Relaxed structures from a DFT study of the aqueous cleavage of the Si-Si bond of Si(OH)2-Si on an edge of a ten-atom cage cut from silicon and capped with H, as on a (100) face (a cluster model of silicon) by water (helped by H3PO4); 3 further explicit waters

They can include metastable forms and fragments. Learned potentials proposed many of the starting structures.

The reactants' complex (27 H, 10 O, 1 P and 10 Si atoms, singlet), relaxed in B3LYP-D4 in a continuum of water:
48
pbc="F F F"
O -0.044 0.65 -1.241
Si 0.186 0.017 0.284
O 1.467 0.777 1.014
Si 0.544 -2.301 0.091
Si 0.723 -3.216 2.244
Si -1.224 -2.761 3.474
Si -3.074 -3.676 2.353
Si -3.263 -2.733 0.211
Si -1.316 -3.211 -1.013
Si -3.557 -0.413 0.43
Si -1.721 0.519 1.554
Si -1.51 -0.44 3.683
O 0.933 -0.625 -3.277
O 1.731 4.593 -0.382
P 1.511 3.836 -1.728
O 0.101 3.163 -1.68
O 1.42 4.981 -2.816
O 2.614 2.912 -2.114
O 2.515 1.298 -4.318
O 3.63 0.971 -0.488
O 1.19 3.367 1.777
H 0.314 0.148 -2.045
H 2.33 0.796 0.498
H 1.793 -2.565 -0.681
H 0.92 -4.69 2.156
H 1.907 -2.638 2.939
H -1.11 -3.372 4.831
H -2.912 -5.152 2.242
H -4.316 -3.41 3.131
H -4.446 -3.317 -0.488
H -1.422 -2.635 -2.382
H -1.173 -4.688 -1.149
H -4.812 -0.148 1.185
H -3.691 0.214 -0.915
H -1.872 2.001 1.66
H -2.727 -0.158 4.494
H -0.341 0.153 4.391
H 1.521 0.034 -3.734
H 0.258 -0.873 -3.926
H 1.491 4.09 0.492
H 0.061 2.152 -1.513
H 0.765 5.681 -2.644
H 2.584 1.913 -3.548
H 3.425 1.019 -4.502
H 3.302 1.664 -1.111
H 3.76 0.179 -1.033
H 0.26 3.492 2.026
H 1.276 2.402 1.565

The products' complex (27 H, 10 O, 1 P and 10 Si atoms, singlet), relaxed in B3LYP-D4 in a continuum of water:
48
pbc="F F F"
O -1.926 0.981 2.346
Si -0.832 0.003 1.602
O -0.198 0.765 0.286
Si -1.71 -2.094 1.056
Si -3.82 -1.919 0.046
Si -3.661 -0.989 -2.099
Si -2.332 -2.4 -3.419
Si -0.166 -2.497 -2.525
Si -0.203 -3.265 -0.307
Si 0.86 -0.391 -2.726
Si -0.641 1.41 -2.899
Si -2.776 1.191 -1.944
O -0.283 3.634 0.399
O 2.395 1.272 0.674
P 2.607 2.365 1.676
O 1.788 2.098 3
O 4.096 2.563 2.099
O 2.199 3.784 1.167
O 0.346 -0.125 2.764
O 2.747 -1.114 1.97
O 4.968 0.293 3.012
H -2.73 1.237 1.868
H 0.012 2.656 -2.413
H -1.865 -2.828 2.346
H -4.703 -1.077 0.902
H -4.424 -3.278 -0.035
H -5.031 -0.909 -2.685
H -2.267 -1.887 -4.817
H -2.94 -3.759 -3.46
H 0.643 -3.474 -3.314
H 1.168 -3.169 0.27
H -0.589 -4.704 -0.313
H 1.639 -0.414 -3.999
H 1.838 -0.191 -1.628
H -0.882 1.595 -4.361
H -2.8 1.625 -0.523
H -3.692 2.103 -2.688
H -0.416 2.664 0.321
H 1.225 3.809 0.858
H 0.787 0.904 0.297
H 4.286 -0.347 2.702
H 4.516 1.701 2.458
H 1.141 -0.683 2.557
H 1.215 1.276 2.993
H 2.703 -0.386 1.305
H 2.795 -1.939 1.461
H 5.801 -0.006 2.614
H -0.888 3.915 1.104

An intermediate (27 H, 10 O, 1 P and 10 Si atoms, singlet), relaxed in B3LYP-D4 in a continuum of water:
48
pbc="F F F"
O 1.45 1.751 0.299
Si 0.66 0.085 0.491
O 1.487 -0.276 -0.962
Si -1.483 1.107 0.555
Si -2.528 0.747 2.631
Si -3.138 -1.496 2.935
Si -4.634 -2.107 1.234
Si -3.592 -1.868 -0.855
Si -2.94 0.364 -1.132
Si -1.615 -3.122 -0.927
Si -0.145 -2.296 0.708
Si -1.193 -2.788 2.753
O -0.452 2.48 -3.494
O 4.218 -0.294 1.472
P 4.712 0.62 0.285
O 4.099 0.014 -1.049
O 4.036 2.027 0.482
O 6.181 0.693 0.212
O 1.601 -0.079 1.917
O 1.575 2.917 -1.955
O 3.669 1.949 -3.095
H 1.132 2.391 0.955
H 1.307 -1.146 -1.346
H -1.396 2.593 0.393
H -1.61 1.169 3.728
H -3.74 1.612 2.717
H -3.792 -1.668 4.266
H -5.066 -3.521 1.421
H -5.856 -1.255 1.292
H -4.536 -2.253 -1.945
H -2.28 0.496 -2.466
H -4.13 1.262 -1.155
H -1.922 -4.57 -0.74
H -1.023 -2.979 -2.29
H 1.038 -3.226 0.657
H -0.288 -2.436 3.889
H -1.528 -4.234 2.903
H -1.055 3.242 -3.511
H -1.003 1.735 -3.199
H 3.241 -0.216 1.699
H 3.096 -0.125 -1.04
H 3.021 1.985 0.435
H 0.764 2.725 -2.541
H 1.398 -0.842 2.479
H 2.411 2.548 -2.42
H 1.468 2.428 -1.049
H 4.391 2.595 -3.163
H 3.993 1.264 -2.473

An intermediate (27 H, 10 O, 1 P and 10 Si atoms, singlet), relaxed in B3LYP-D4 in a continuum of water:
48
pbc="F F F"
O -0.206 0.808 1.374
Si 0.163 1.662 0.019
O -0.388 3.209 0.244
Si 2.43 1.515 -0.57
Si 3.712 0.382 1.056
Si 4.147 -1.91 0.727
Si 4.426 -2.377 -1.553
Si 2.449 -1.772 -2.664
Si 2.524 0.571 -2.72
Si 0.559 -2.686 -1.596
Si 0.412 -2.219 0.708
Si 2.368 -3.24 1.493
O -2.453 0.69 2.626
O -2.951 3.896 -0.198
P -4.095 3.063 0.513
O -3.703 2.704 1.927
O -4.556 1.905 -0.343
O -5.227 4.19 0.516
O -3.081 -1.563 1.341
O -0.825 1.058 -1.174
O -3.163 -0.075 -0.84
H 0.03 -0.2 1.279
H 0.087 3.819 0.831
H 2.938 2.917 -0.639
H 3.077 0.597 2.387
H 5.023 1.094 1.09
H 5.426 -2.193 1.449
H 4.702 -3.834 -1.716
H 5.586 -1.642 -2.134
H 2.523 -2.24 -4.082
H 3.797 0.994 -3.371
H 1.405 1.143 -3.523
H 0.606 -4.136 -1.976
H -0.627 -2.145 -2.332
H -0.649 -3.256 1.065
H 2.427 -3.236 2.988
H 2.684 -4.65 1.094
H -1.545 0.791 2.178
H -3.776 0.768 -0.604
H -2.015 3.627 0.012
H -3.032 1.523 2.304
H -6.105 3.865 0.779
H -2.296 -2.145 1.35
H -2.826 -0.152 2.236
H -0.759 1.405 -2.078
H -3.143 -0.685 -0.041
H -3.844 -2.134 1.533
H -2.235 0.292 -0.969

An intermediate (27 H, 10 O, 1 P and 10 Si atoms, singlet), relaxed in B3LYP-D4 in a continuum of water:
48
pbc="F F F"
O 0.146 0.162 -2.345
Si 0.43 -0.326 -0.792
O 0.828 1.078 -0.039
Si -1.361 -1.48 0.162
Si -3.169 -0.007 0.499
Si -3.592 0.606 2.726
Si -3.454 -1.328 4.046
Si -1.217 -2.029 4.107
Si -0.646 -2.81 1.97
Si 0.195 -0.253 4.712
Si 0.153 1.428 3.066
Si -2.034 2.2 3.466
O 2.507 -1.203 -4.967
O 2.885 4.151 -3.249
P 2.508 2.776 -2.586
O 1.333 2.201 -3.451
O 1.939 3.134 -1.171
O 3.717 1.908 -2.555
O 3.582 -0.639 -2.741
O 1.771 -1.309 -0.951
O -0.131 -1.64 -4.291
H -0.006 -0.526 -3.05
H 0.633 1.17 0.971
H -1.762 -2.424 -0.926
H -4.378 -0.684 -0.055
H -2.932 1.201 -0.342
H -4.995 1.123 2.763
H -4.334 -2.407 3.509
H -3.925 -1.027 5.429
H -1.091 -3.195 5.035
H -1.241 -4.162 1.761
H 0.833 -2.97 1.85
H 1.556 -0.862 4.861
H -0.197 0.138 6.105
H 0.92 2.499 3.824
H -2.421 2.531 4.876
H -2.336 3.446 2.691
H 1.506 2.36 -0.675
H -0.318 -2.545 -3.991
H 2.169 4.807 -3.322
H 0.845 1.408 -3.05
H 2.544 -0.445 -5.572
H 3.149 -0.859 -3.661
H 1.546 -1.364 -4.804
H 2.079 -1.835 -0.194
H 2.932 -0.936 -2.031
H -0.819 -1.44 -4.947
H 3.651 0.381 -2.669

An intermediate (27 H, 10 O, 1 P and 10 Si atoms, singlet), relaxed in B3LYP-D4 in a continuum of water:
48
pbc="F F F"
O -0.261 -1.103 -1.158
Si -1.122 -0.187 0.014
O -2.744 -0.556 0.244
Si 0.155 0.858 1.712
Si 2.167 1.768 0.914
Si 1.778 3.495 -0.621
Si 0.584 5.198 0.469
Si -1.463 4.365 1.26
Si -1.059 2.591 2.736
Si -2.697 3.498 -0.532
Si -1.497 1.72 -1.482
Si 0.477 2.633 -2.368
O -0.837 -3.85 -1.642
O 4.013 -2.198 0.826
P 2.61 -2.76 0.35
O 3.043 -4.178 -0.118
O 1.557 -2.72 1.4
O 2.217 -1.927 -0.924
O 1.291 -5.456 -1.421
O -0.909 -1.846 1.145
O -2.496 -3.991 0.606
H -0.241 -0.718 -2.048
H -3.378 0.003 -0.226
H 0.53 -0.081 2.809
H 2.932 2.3 2.078
H 3.003 0.704 0.291
H 3.074 4.035 -1.127
H 1.388 5.733 1.604
H 0.336 6.325 -0.474
H -2.214 5.451 1.958
H -0.284 3.078 3.914
H -2.357 2.066 3.249
H -2.973 4.57 -1.53
H -4.016 3.019 -0.025
H -2.3 1.27 -2.669
H 1.256 1.575 -3.076
H 0.193 3.707 -3.363
H -0.604 -2.908 -1.508
H -1.462 -4.036 -0.909
H 3.987 -1.29 1.177
H 2.332 -4.711 -0.66
H 1.264 -1.606 -0.965
H 0.496 -4.856 -1.524
H 1.594 -5.646 -2.322
H -1.504 -2.612 0.94
H 0.021 -2.204 1.233
H -3.444 -3.805 0.513
H -2.437 -4.716 1.249
